First-principles data

crystal  case  method  remark  thermodynamic charge-state transition energy (+1/0) from the valence band top of In0.5Ga0.5As [eV]
V_As + Cl near the Al2O3/In0.5Ga0.5As(001) interface with cation termination  2.0 Å into the In0.5Ga0.5As from interface 1, its upper cation-terminated (001) face against Al2O3  TASK  one site in one model; a metastable level in HSE06; the same calculation in HSE06 missed its lab check  0.07